Within PBEsol+U, the (100) face of η-O₃U (thickness t = 5.2 Å) is found to have a surface energy of 0.5 J/m^2. Within AM05, the (112̄0) face of BaF₆Os (R3̄, No. 148) (thickness t = 11.2 Å) (remark: doubtful: it includes the strain energy of another functional's geometry) is found to have a surface energy of 0.2 J/m^2. The (100) face of Al₂Mo₂Ti (P4/mbm, No. 127) (thickness t = 13.5 Å) was studied in HSE06 (remark: doubtful: it includes the strain energy of another functional's geometry), where its surface energy equals 3.0 J/m^2. Within HSEsol, the (001) face of Hf₃N₄ (C2/m, No. 12) (thickness t = 10.8 Å) (remark: doubtful: it includes the strain energy of another functional's geometry) is found to have a surface energy of 1.5 J/m^2. Within PBEsol, the (100) face of Fr₂H₂Pt (I4/mmm, No. 139) (thickness t = 6.6 Å) is found to have a surface energy of 0.5 J/m^2. Within MACE-MPA-0 (machine-learned potential), the (001) face of MgPb₂S₃ (Immm, No. 71) (thickness t = 12.2 Å) is found to have a surface energy of 0.2 J/m^2. Within PBEsol, the (112̄0) face of AlGa₂InP₄ (P3m1, No. 156) (thickness t = 3.9 Å) is found to have a surface energy of 0.6 J/m^2. The (010) surface of TiPt2 (Immm) (5.7 Å film) was studied in HSE03+SOC (remark: doubtful: it includes the strain energy of another functional's geometry), where its surface energy equals 2.7 J/m^2.